r²SCAN run on Zr2Pd4ZnAl in P-3m1, neutral Zr-on-Al antisite, 72-atom cell finished: DOS within ~0.4 eV of E_F = 0.543 states/eV per atom
DFT-LDA run on YAu₃Ga₂ in C2/m, (001) slab, 12.7-Å-thick slab finished: electron work function = 4.02 eV
GGA-PBEsol run on MnAl₅ in P6₃22, neutral Mn_Al (site 1 of 3), 36-atom supercell finished: average displacement of first-nearest-neighbor atoms away from the defect site = -0.021 Å, maximum displacement of a host atom from its unrelaxed position = 0.122 Å
r²SCAN run on Cu₂GeSe₃ in Cmc2₁, I_Se (next to 3 Cu and 1 Ge), 1-in-18 replacement finished: a-axis lattice constant = 11.79 Å, b-axis lattice constant = 6.823 Å, lattice parameter c = 6.583 Å, average nearest-neighbor distance at the 4-coordinate dopant site = 2.709 Å, change in average atomic volume = 2.281 %
GGA-PBEsol run on RhAuCuZn in F-43m finished: lowest optical phonon frequency at Γ (imaginary shown as negative) = 139.2 cm^-1
r²SCAN run on K₂NbBr₂I₄ in C2/m finished: volume = 37.8 A^3/atom
GGA-PBEsol run on TiRu₄Ge₃ in I4/mmm, (100) slab, 8.5-Å-thick slab finished: surface energy σ = 1.80 J/m²
r²SCAN run on InCu3O2 in Ibam finished: a-axis lattice constant = 7.017 Å, b-axis lattice constant = 8.732 Å, lattice parameter c = 5.900 Å
TM run on MgZrN₂ in I4₁/amd, (101) slab, 16.0-Å-thick slab finished: calculated minimum direct energy gap = 1.075 eV
r²SCAN run on HfFeB4 in Cmmm, neutral Fe-on-B antisite (site 1 of 3), 24-atom cell finished: average displacement of first-nearest-neighbor atoms away from the defect site = 0.115 Å, maximum displacement of a host atom from its unrelaxed position = 0.147 Å
r²SCAN run on Ba₃FeC₄ in P-1 finished: DOS within ~0.4 eV of E_F = 0.369 states/eV per atom, spin polarization near E_F = -18.05 %, largest local magnetic moment (spin contribution) = 1.737 Bohr magnetons
vdW-DF2 run on Sr₅Ge₂Sb in Fmmm, neutral Ge_Sb, 32-atom supercell finished: DOS within ~0.4 eV of E_F = 0.369 states/eV per atom